When ordered In0.5Ga0.5As0.5Sb0.5(11-20) surface [No. 160] (4.3 Å film) is calculated with LDA, the specific surface energy is 0.43 J m⁻². When a Zr atom occupying a Hf lattice site (Zr_Hf) in baddeleyite-type HfO2 (1 in 8) is calculated with SevenNet-0 (machine-learned potential), the substitution energy is 0.65 eV. When ordered Ga0.5Al0.5InO3 [No. 146] is calculated with vdW-DF-cx, the energy of mixing ΔE_mix (reference states: GaAl3O6 and GaIn3O6, both in space group R3) is 14.21 meV/atom. When a neutral As vacancy defect (Vac_As) (site 2 of 4) in Ga5AlP2As4 [No. 6] (24-atom cell, from the pure elements) is calculated with r²SCAN+D3(BJ) (remark: doubtful: it includes the strain energy of another functional's geometry), the E_f is 3.64 eV. We ran LDA on ordered Si0.5Ge0.25Sn0.25(100) surface [No. 51] (8.0 Å film, hydrogen-capped) and found that its VBM depth below vacuum is 4.49 eV. We ran LDA on the (001) surface of Sr [Im-3m] (11.7 Å film) and found that its density of states within about 0.2 eV of the Fermi energy is 1.541 states/eV per atom. When a neutral Ta vacancy defect (Vac_Ta) (site 2 of 3) in HfTa2C3 [No. 10] (24-atom cell, from the pure elements) is calculated with SevenNet-l3i5 (machine-learned potential), the E_f is 4.87 eV. When MoMn(100) surface [No. 65] (6.2 Å film) is calculated with PET-OMat-S (machine-learned potential), the specific surface energy is 2.72 J m⁻². We ran GGA-PBE on face-centered cubic Mg(001) surface (20.3 Å film) and found that its specific surface energy is 0.71 J m⁻². Experimentally, Mg (P63/mmc) has a mean surface energy of 0.79 J/m². We ran HSE on P substituting for C in LiC [Immm] (1 in 16) and found that its theoretical largest energy gap near the Fermi level is 2.680 eV, its theoretical E_LUMO − E_HOMO is 0.446 eV, its net spin magnetic moment per cell is 1 μ_B and its largest on-site spin moment is 0.216 μ_B. We ran r²SCAN+rVV10 on a neutral C vacancy in TiVCN [R3m] (28-atom cell, from the pure elements) (remark: doubtful: it includes the strain energy of another functional's geometry) and found that its E_f is 0.81 eV. When an atomically thin sheet of ordered In0.5Ga0.5Se [No. 186] (3 layers) is calculated with LDA+SOC (remark: doubtful), the VBM depth below vacuum is 5.85 eV. We ran GGA-PBEsol on Li4NH(001) surface [No. 88] (9.8 Å film) and found that its VBM depth below vacuum is 2.45 eV. We ran PBE+D3(BJ) on As substituting for Te (6-fold site) in In2Te3 [R-3m] (1 in 21) and found that its cell length a is 4.262 Å, its c-axis lattice parameter is 27.85 Å, its mean distance between the dopant and its 6 nearest neighbours is 2.928 Å and its lattice volume change on a per-atom basis is -1.634 %. We ran r²SCAN+D3(BJ) on a Bi atom occupying a Te lattice site (Bi_Te) (site 2 of 2) in SnSTe [No. 156] (1 in 8) and found that its substitution energy is 0.40 eV. We ran PBE+D3(BJ) on ordered Sn0.5Ge0.5O2(010) surface [No. 65] (6.6 Å film) and found that its theoretical direct band gap is 1.258 eV. We ran GGA-PBEsol on Ti3Co3Ge2Si [P3] and found that its cell length a is 6.032 Å and its c-axis lattice parameter is 3.726 Å. We ran optB88-vdW on CsScF4(100) surface [No. 119] (8.1 Å film) and found that its CBM depth below vacuum is 1.98 eV. We ran PBE+D3 on CaMgF4 [No. 123] and found that its atomic volume is 12.2 Å^3/atom. We ran GGA-PBEsol on PbGeSi4C4Sn2 [No. 8] and found that its density of states within about 0.4 eV of the Fermi energy is 0.184 states/eV per atom. When Ag2Se(100) surface [No. 63] (6.9 Å film) is calculated with HSE06@PBE, the CBM depth below vacuum is 3.90 eV. When a neutral Ga vacancy defect (Vac_Ga) (site 1 of 2) in YGa2N3 [No. 156] (24-atom cell) is calculated with HSE, the theoretical E_LUMO − E_HOMO is 1.259 eV, the net spin magnetic moment per cell is 3 μ_B and the largest on-site spin moment is 0.645 μ_B. When the (11-20) surface of alpha-LiGaO2 [R-3m] (5.8 Å film) is calculated with GGA-PBEsol (remark: doubtful: it includes the strain energy of another functional's geometry), the specific surface energy is 1.88 J m⁻². When the (110) surface of AlSb [F-43m] (13.1 Å film) is calculated with PBEsol+D3, the CBM depth below vacuum is 4.29 eV. In experiments on the (110) surface of AlSb (F-43m), the electron affinity is 3.65 eV (single crystal, (110) face, photoelectric threshold minus gap).